Calculated properties

Calculations on Pd5CuAl6 (space group Cmmm) with r²SCAN yield a plasma frequency of 6.81 eV, a rms Fermi velocity of 9.80 ×10⁵ m/s, a resistivity times mean free path of 10.8 ×10⁻¹⁶ Ω m², a lowest plasma frequency of 6.38 eV, a highest plasma frequency of 7.07 eV and a resistivity times mean free path along best axis of 10.1 ×10⁻¹⁶ Ω m². Calculations on UFe4Al8 (space group I4/mmm, #139) with r²SCAN yield a plasma frequency of 2.45 eV, a rms Fermi velocity of 2.53 ×10⁵ m/s, a resistivity times mean free path of 22.1 ×10⁻¹⁶ Ω m², a lowest plasma frequency of 2.39 eV, a highest plasma frequency of 2.58 eV and a resistivity times mean free path along best axis of 20.0 ×10⁻¹⁶ Ω m². With r²SCAN, we obtain for Ca2Cu3Ga4Al (space group P-4m2) a plasma frequency of 5.87 eV, a rms Fermi velocity of 7.91 ×10⁵ m/s, a resistivity times mean free path of 11.5 ×10⁻¹⁶ Ω m², a lowest plasma frequency of 4.91 eV, a highest plasma frequency of 6.30 eV and a resistivity times mean free path along best axis of 9.81 ×10⁻¹⁶ Ω m². With r²SCAN+U, we obtain for YTi2O5 (space group Pmmn, #59) a plasma frequency of 0.91 eV, a rms Fermi velocity of 1.18 ×10⁵ m/s, a resistivity times mean free path of 81.0 ×10⁻¹⁶ Ω m², a lowest plasma frequency of 0.13 eV, a highest plasma frequency of 1.41 eV and a resistivity times mean free path along best axis of 37.7 ×10⁻¹⁶ Ω m².